Computed values

Task: estimate the CHGNet 0.3.0 (machine-learned potential) result for ordered Hf$_{0.5}$Ti$_{0.5}$O$_{2}$ (Pmn2$_{1}$, orthorhombic) (+1.5% strain applied along the [010] axis).
Answer: strain energy 0.383 meV per atom and uniaxial normal stress (compression negative) 0.471 GPa

Q: What does DFT-r2SCAN give for ordered GaAs$_{0.875}$P$_{0.125}$ (P3m1, trigonal) (-2.4% (0001) biaxial strain)?
A: The strain energy is 15.41 meV per atom and the average in-plane normal stress (+ tensile, − compressive) is -4.786 GPa.

Q: What does DFT-PBE give for ordered Mg$_{0.5}$Zn$_{0.5}$O (P3m1, trigonal) (+4.5% shear deformation between [1-100] and [11-20])?
A: The strain energy is 3.441 meV per atom and the tangential stress is 2.002 GPa.

Q: What does DFT (LDA) give for Cs$_{2}$HF (R-3m, rhombohedral) (+2.4% strain applied along the [0001] axis)?
A: The strain energy is 1.048 meV per atom and the uniaxial normal stress (compression negative) is 0.523 GPa.

Task: estimate the DFT-PBE result for MgSnSeTe (P4/mmm, tetragonal) (+0.75% strain applied along the [110] axis).
Answer: strain energy 0.395 meV per atom and uniaxial normal stress (compression negative) 0.733 GPa

Task: estimate the SevenNet-0 (machine-learned potential) result for manganese aluminum oxide spinel (Fd-3m, cubic) (-1.6% (001) biaxial strain).
Answer: strain energy 3.240 meV per atom and average in-plane normal stress (+ tensile, − compressive) -3.229 GPa

Q: What does DFT-PBE give for cotunnite-type calcium hydride (+2.25% shear deformation between [001] and [100])?
A: The strain energy is 0.663 meV per atom and the tangential stress is 0.796 GPa.

Q: What does SevenNet-l3i5 (machine-learned potential) give for pyrochlore Y$_{2}$Mn$_{2}$O$_{7}$ (+1.5% (001) biaxial strain)?
A: The strain energy is 5.184 meV per atom and the average in-plane normal stress (+ tensile, − compressive) is 4.738 GPa.

Q: What does DFT-PBE give for GaAl$_{2}$N$_{3}$ (P-3m1, trigonal) (+1.2% (0001) biaxial strain)?
A: The strain energy is 4.964 meV per atom and the average in-plane normal stress (+ tensile, − compressive) is 7.527 GPa.

Q: What does DFT-PBEsol give for SrHfC$_{3}$N$_{6}$ (R3, rhombohedral) (+1.5% shear deformation between [0001] and [1-100])?
A: The strain energy is 0.261 meV per atom and the tangential stress is 0.343 GPa.

Task: estimate the PET-OMAD-S (machine-learned potential) result for orthorhombic perovskite barium titanium oxide (+0.5% (001) biaxial strain).
Answer: strain energy 0.651 meV per atom and average in-plane normal stress (+ tensile, − compressive) 1.616 GPa

Q: What does MACE-MPA-0 (machine-learned potential) give for a 2D slab of WTe$_{2}$ (tungsten telluride) (in-plane strain: +3%, biaxial)?
A: The strain energy is 27.26 meV per atom and the avg. in-plane σ$_{2D}$ (tension > 0) is 3.672 N/m.

Task: estimate the rigid-ion Morse (force field) result for SnSi$_{2}$O$_{6}$ (C222, orthorhombic) (+4.5% (001) biaxial strain).
Answer: strain energy 19.21 meV per atom and average in-plane normal stress (+ tensile, − compressive) 4.050 GPa

Q: What does DFT-PBE give for SrCu$_{2}$O$_{2}$ (I4$_{1}$/amd, tetragonal) (+1% (110) biaxial strain)?
A: The strain energy is 1.123 meV per atom and the average in-plane normal stress (+ tensile, − compressive) is 1.274 GPa.

Task: estimate the DFT-PBEsol result for Pb$_{2}$SnSeTe$_{2}$ (Imm2, orthorhombic) (+0.8% (010) biaxial strain).
Answer: strain energy 1.482 meV per atom and average in-plane normal stress (+ tensile, − compressive) 0.924 GPa

Task: estimate the PET-OMat-S (machine-learned potential) result for YbCrMnBi$_{2}$ (P3m1, trigonal) (+2% (0001) biaxial strain) (remark: doubtful: it relaxed to a cell whose proportions differ from the given one's by over 8%).
Answer: strain energy 2.980 meV per atom and average in-plane normal stress (+ tensile, − compressive) 0.812 GPa

Task: estimate the DFT-r2SCAN result for ThGeSe (I4/mmm) (+1.2% uniaxial strain along [100]).
Answer: strain energy 1.441 meV per atom and uniaxial normal stress (compression negative) 1.607 GPa

Task: estimate the MACE-MPA-0 (machine-learned potential) result for Na2HCl (R-3m) (-1.6% biaxial strain in the (0001) plane).
Answer: strain energy 1.780 meV per atom and average in-plane normal stress (+ tensile, − compressive) -1.004 GPa

Task: estimate the MACE-MPA-0 (machine-learned potential) result for Ce2CoAgIn (Pmc21) (-1% biaxial strain in the (100) plane).
Answer: strain energy 1.100 meV per atom and average in-plane normal stress (+ tensile, − compressive) -0.767 GPa

Task: estimate the DFT-PBE result for ScCuTe$_{2}$ (P3m1, trigonal) (+1% strain applied along the [11-20] axis).
Answer: strain energy 0.482 meV per atom and uniaxial normal stress (compression negative) 0.625 GPa

Q: What does SCAN give for CuAu-ordered In$_{0.5}$Ga$_{0.5}$Sb (+2% axial strain along [110] at fixed cross-section)?
A: The strain energy is 2.280 meV per atom and the uniaxial normal stress (compression negative) is 1.234 GPa.

Task: estimate the PW91 result for ordered Ga$_{0.75}$Al$_{0.25}$P (Pmm2, orthorhombic) (+3.38% shear deformation between [100] and [010]).
Answer: strain energy 2.594 meV per atom and tangential stress 1.163 GPa

Q: What does non-SCC DFTB (tight binding) give for SiO2 (I-4) (+0.75% biaxial strain in the (110) plane) (remark: doubtful)?
A: The strain energy is 0.351 meV per atom and the average in-plane normal stress (+ tensile, − compressive) is 0.509 GPa.

Task: estimate the DFT-r2SCAN result for zinc-blende aluminum arsenide (F-43m, cubic) (+2.25% (001) biaxial strain).
Answer: strain energy 8.148 meV per atom and average in-plane normal stress (+ tensile, − compressive) 2.509 GPa

Q: What does rigid-ion Morse (force field) give for Ba$_{2}$SrTi$_{3}$O$_{9}$ (Amm2, orthorhombic) (-1.5% strain applied along the [100] axis) (remark: doubtful)?
A: The strain energy is 1.320 meV per atom and the uniaxial normal stress (compression negative) is -2.280 GPa.

Task: estimate the DFT-PBE result for Tl$_{2}$TaNbO$_{6}$ (P4/mmm, tetragonal) (+1% strain applied along the [110] axis) (remark: doubtful: it includes the strain energy of another functional's geometry).
Answer: strain energy -1.001 meV per atom

Q: What does revTPSS give for Ba$_{2}$ZrTiO$_{6}$ (P4/mmm, tetragonal) (+3% axial strain along [110] at fixed cross-section)?
A: The strain energy is 10.34 meV per atom and the uniaxial normal stress (compression negative) is 8.277 GPa.

Task: estimate the PET-OMat-S (machine-learned potential) result for LiFeS$_{2}$ (C2/m, monoclinic) (ε$_{biax}$ = +3% in the (001) plane, all other strains zero).
Answer: strain energy 17.93 meV per atom and average in-plane normal stress (+ tensile, − compressive) 6.165 GPa

Task: estimate the DFT-r2SCAN result for zinc-blende cadmium telluride (+1.5% (001) biaxial strain).
Answer: strain energy 1.748 meV per atom and average in-plane normal stress (+ tensile, − compressive) 0.570 GPa

Q: What does DFT-PBE give for BaSrTi$_{2}$O$_{6}$ (BST50) (P4/mmm, tetragonal) (+1% strain applied along the [001] axis)?
A: The strain energy is 0.857 meV per atom and the uniaxial normal stress (compression negative) is 2.304 GPa.

Task: estimate the MACE-MPA-0 (machine-learned potential) result for a 2D slab of ordered W$_{0.5}$Mo$_{0.5}$S$_{2}$ (uniaxial strain of +2% parallel to the shortest primitive vector).
Answer: strain energy 5.086 meV per atom and 2D uniaxial stress σ (positive in tension) 2.701 N/m

Q: What does MACE-MPA-0 (machine-learned potential) give for V$_{4}$CN$_{3}$ (P3m1, trigonal) (-2.25% strain applied along the [11-20] axis) (remark: doubtful: it relaxed to a cell whose proportions differ from the given one's by over 8%)?
A: The strain energy is 1.043 meV per atom and the uniaxial normal stress (compression negative) is -1.462 GPa.